First-principles data

the reaction Hf(cyclo[CCHCHCHCH])CpCl2* → HfCpCl2* + cyclo[CCHCHCHCH]* on Si-terminated HfSi(210) (axes b < c < a) was studied in harmonic transition-state theory on r2SCAN+rVV10//rev-vdW-DF2 (remark: the same calculation in rev-vdW-DF2 missed its lab check on barriers; no saddle was found on the path), where its log10 of the reverse reaction rate per site in s⁻¹ at unit coverages and 300 °C equals 1.2.
the reaction TaH2(NH3)Cp2* → TaH2(NH2)Cp2* + H* on N-terminated ε-TaN(10-11) was studied in harmonic transition-state theory on r2SCAN+rVV10//rev-vdW-DF2 (remark: the same calculation in rev-vdW-DF2 missed its lab check on barriers; the saddle is mainly another motion than the bond's breaking), where its log10 of the reverse reaction rate per site in s⁻¹ at unit coverages and 300 °C equals -12.1.
Within harmonic transition-state theory on RPBE//rev-vdW-DF2, the reaction Ni(CH2CHCH2)(Cp)* → Ni(cyclo[CCHCHCHCH])(CH2CHCH2)* + H* on Al-terminated Ni2Al3(10-11) (remark: an adsorbate's ring lies on the surface, and has nearly left its metal; the path may rise further; only an estimate, as no saddle converged) is found to have a log10 of the reverse reaction rate per site in s⁻¹ at unit coverages and 300 °C of -7.5.
Within harmonic transition-state theory on rev-vdW-DF2, the reaction Ru(PhEt)* → Ru(cyclo[C(CH2CH2)CHCHCHCHCH])* + H* on Ru(10-15) precovered with 13.3 O per nm² (1.35 nm² cell, PhEt: ethylbenzene) (remark: this method missed its lab check on clean surfaces' barriers; the layer rearranges into a higher form than its reference, and a lower one may exist; the surface itself rearranges; the search may have missed a lower arrangement of the layer) is found to have a log10 of the reverse reaction rate per site in s⁻¹ at unit coverages and 300 °C of 3.8.
decomposition of SiH3CH3* to SiH2CH3* + H* on Co/Si-terminated CoSi(100) preloaded with 1.9 (Cp)/nm² (surface cell area 1.56 nm²) was studied in harmonic transition-state theory on rev-vdW-DF2 (remark: this method missed its lab check on clean surfaces' barriers), where its log10 of the reverse reaction rate per site in s⁻¹ at unit coverages and 300 °C equals 8.9 and its log10 of the reactive sticking coefficient at 300 °C, neglecting site blocking by the layer equals 0.0.
Within harmonic transition-state theory on rev-vdW-DF2, the reaction Ir(Cp)* + O* → Ir(cyclo[CCHCHCHCH])* + OH* on Ir(211) (remark: this method missed its lab check on barriers; an adsorbate's ring lies on the surface, and has nearly left its metal) is found to have a log10 of the reverse reaction rate per site in s⁻¹ at unit coverages and 300 °C of 4.4.
the dissociation of adsorbed Si3H8 into adsorbed SiH3SiH2 and SiH3 on Si-terminated Mo3Si(110) with 8.9 preadsorbed Cl atoms per nm² (surface cell area 1.35 nm²) was studied in harmonic transition-state theory on RPBE//rev-vdW-DF2 (remark: the layer rearranges into a higher form than its reference, and a lower one may exist; DFT didn't follow the whole path), where its log10 of the reverse reaction rate per site in s⁻¹ at unit coverages and 300 °C equals 4.8 and its log10 of the reactive sticking coefficient at 300 °C, neglecting site blocking by the layer equals -43.3.
Within harmonic transition-state theory on RPBE//rev-vdW-DF2, SiH3Cl* dissociation to SiH3* + Cl* on the Si-terminated (011) surface of MnP-type RhSi, axes ordered b < a < c, with a precoverage of 12.6 Si per nm² (surface cell area 1.58 nm²) (remark: the surface itself rearranges; the search may have missed a lower arrangement of the layer) is found to have a log10 of the reverse reaction rate per site in s⁻¹ at unit coverages and 300 °C of -2.0.
Within harmonic transition-state theory on optB88-vdW//rev-vdW-DF2, SiH2I2* dissociation to SiHI2* and H* on the Ni/Si-terminated NiSi(111) surface at a preadsorbed I coverage of 5.2 nm⁻² (surface cell area 1.16 nm²) (remark: the same calculation in rev-vdW-DF2 missed its lab check on clean surfaces' barriers; the layer rearranges into a higher form than its reference, and a lower one may exist; an adsorbed state may be short-lived) is found to have a log10 of the reverse reaction rate per site in s⁻¹ at unit coverages and 300 °C of 7.6.
CuI dissociation (CuI* → Cu* + I*) on Al-terminated θ-CuAl2(001) carrying 6.8 preadsorbed CH3 per square nanometre (surface cell area 1.46 nm²) was studied in harmonic transition-state theory on optB88-vdW//rev-vdW-DF2 (remark: the same calculation in rev-vdW-DF2 missed its lab check on clean surfaces' barriers; the surface itself rearranges; the layer rearranges into a higher form than its reference, and a lower one may exist; an adsorbed atom has sunk below the surface; no saddle, as the path falls straight to the products), where its log10 of the reverse reaction rate per site in s⁻¹ at unit coverages and 300 °C equals 10.4.
Within harmonic transition-state theory on RPBE//rev-vdW-DF2, the reaction Pt(CH3)2(cod)* + O* → Pt(CH2)(CH3)(cod)* + OH* on Pt(111) (cod: 1,5-cyclooctadiene) (remark: an adsorbate's ring lies on the surface, and has nearly left its metal; a lower path, on which other bonds change too, may exist; a much lower path may exist) is found to have a log10 of the reverse reaction rate per site in s⁻¹ at unit coverages and 300 °C of 2.7.
Within harmonic transition-state theory on rev-vdW-DF2, the surface step Rh(CH2CHCH2)3* + H* → Rh(CH2CHCH2)2* + CH3CHCH2* on the (100) face of rhodium (remark: this method missed its lab check on barriers; the saddle is only one stage's, and another may be higher; the barrier may be far too high, as the path may not begin at the reactant's lowest pose; the path may not begin at the reactant's pose; DFT didn't follow the whole path; the saddle is mainly another motion than the bond's breaking) is found to have a log10 of the reverse reaction rate per site in s⁻¹ at unit coverages and 300 °C of 0.3.